Computed values

orthorhombic YTh₂GeSi₄ (Fdd2, no. 43) was studied in HSE06 hybrid DFT, where its volume equals 22 Å³ per atom.
ZnBeTe2 (R3m) was studied in r²SCAN+rVV10, where its density equals 5.42 g/cm³, its energy above competing phases equals 28 meV/atom and its cohesive energy equals 3.11 eV/atom.
Within r2SCAN meta-GGA, cubic LaYAl₄ (F-43m, no. 216) is found to have a mean energy of a set of vacancies of 1.43 eV.
Within HSE06 hybrid DFT, orthorhombic KCaBiF₆ (Cmcm, no. 63) is found to have a theoretical least direct gap of 5.96 eV.